According to r2SCAN on r2SCAN+rVV10 geometries, a surface Ir atom (bonded to 9 Ir, and to C and Ru of the adsorbate; level with the adsorbate-free surface's top heavy atom) beside reacted Ru(EtCp)2 (split into C14H17Ru (on Ir) and H (on Ir)) on bare Ir(111) slab (adsorption density 0.98 nm⁻²) (remark: other products may be lower) has a net Bader charge of the iridium atom in the ground state of -0.01 e and a QTAIM charge of Ir in the presence of the core hole, including the hole's charge of -0.17 e.